Calculated properties

crystal; case; functional; remark; result
β-Si3N4(10-10) surface terminated with 4.5 NH2 and 4.5 NH per nm²; band of the bend of NH bonded to two Si (one mode per cell) at the reacting site after the step N-H* + SiMe3(NMe2) → N-SiMe3* + HNMe2, supercell cross-section 1.3 nm²; HSE06-D3(BJ); "not checked against measurements; the product may have lower forms"; infrared intensity (per cell, field normal to the surface) 70 km/mol
low-cristobalite SiO2(101) (single-silanol coverage: 4.9 nm⁻²); "band of the Si-O stretch of OH bonded to Si (mixed with the bend of OH bonded to Si; motion of the slab's own bonds; 9 modes per cell) at the reacting site before the step O-H* + Hf(OiPr)4 → O-Hf(OiPr)3* + iPrOH, supercell cross-section 1.6 nm²"; GGA-PBEsol; "not checked against measurements; rough, from few k-points"; infrared intensity (per cell, summed over both in-plane directions) 1100 km/mol
OH-terminated α-Al2O3(0001) with 15.3 bridging OH nm⁻²; "band of the bend of CH bonded to two C and Ru (mixed with the wag of CH2 bonded to two C; the 3rd highest in wavenumber of 7 such; one mode per cell) at the reacting site after the step Ru(chd)(CO)3 → Ru(chd)(CO)2* + CO (chd = 1,3-cyclohexadiene), supercell cross-section 1.4 nm²"; GGA-PBEsol; "not checked against measurements; the product may have lower forms"; infrared intensity (per cell, field normal to the surface) 0.9 km/mol
otherwise hydrogen-terminated Si(110) surface; band of the symmetric Si-H stretch of SiH3 bonded to Si (one mode per cell) at the reacting site after the step Si2H6(g) → SiH3* + SiH3* (at two bonded surface atoms (bare Si and bare Ge)), supercell cross-section 1.3 nm²; r2SCAN+rVV10; "not checked against measurements; the product may have lower forms"; infrared intensity (per cell, field normal to the surface) 5.8 km/mol
amorphous InGaZnO4 surface with 6.9 OH groups per nm²; "band of the twist of CH2 bonded to C and N (mixed with the rock of CH3 bonded to C; the lower in wavenumber of 2 such; one mode per cell) at the reacting site before the step O-SiH2(NEt2)* + H2O → O-SiH2(OH)* + HNEt2 (earlier: SiH2(NEt2)2 binds at O-H and loses NEt2 as HNEt2), supercell cross-section 1.2 nm²"; rev-vdW-DF2; "not checked against measurements; one small patch, and a learned potential made the glass"; infrared intensity (per cell, field normal to the surface) 3.1 km/mol